First-principles data

## Bi2O2(SO4) in C2/c, no. 15, interstitial Zn atom (Zn_i)
r²SCAN, against HSE06's band edges results
donor ionisation energy (EC − ED): 1.31 eV
deepest defect transition level, from the nearer of the VBM and CBM: 1.31 eV

## Ga4SnSb2Te in I-42m, no. 121, interstitial Li atom (Li_i)
a hydrogen-like model (on r²SCAN+rVV10's band mass) results
remark: a hydrogen-like estimate
donor ionisation energy (EC − ED): 0.00 eV
deepest defect transition level, from the nearer of the VBM and CBM: 0.00 eV

## Mg2ZnO3 in P-3m1, no. 164, interstitial F atom (F_i)
r²SCAN, against HSE06's band edges results
donor ionisation energy (EC − ED): 2.28 eV
acceptor transition level relative to the valence band maximum: 2.69 eV
deepest defect transition level, from the nearer of the VBM and CBM: 2.28 eV

## wurtzite GaN in P63mc, V on Ga's site
r²SCAN, against HSE06's band edges results
donor ionisation energy (EC − ED): 1.21 eV
deepest-level depth for V: 1.37 eV